First-principles data

gas-phase dissociative ionization e⁻ + GeCl3(OtBu) → GeCl3 + OtBu⁺ (rearranged) + 2 e⁻ by PBE0-D3(BJ)//ωB97X-D3(BJ) (remark: not checked against measurements) → thermochemical threshold at 0 K 9.40 eV
rearranged form of amorphous SiO2 with F, one impact of a neutral 25 eV H atom, incident along the normal, aimed at a point 0.1 Å from the highest Si atom, on a line that passes 0.89 Å from F 0.8 Å above the top and 0.10 Å from Si 0.4 Å below the top, slab at 0 K, at the moment of the greatest force on the projectile by r2SCAN molecular dynamics (remark: one trajectory, not a mean; a learned potential made the glass) → force on the incident particle 71.2 eV/Å, projectile–nearest Si distance 0.78 Å, instantaneous penetration depth of the projectile from the topmost host atom (negative above it) -0.27 Å, projectile kinetic energy E_k 5.56 eV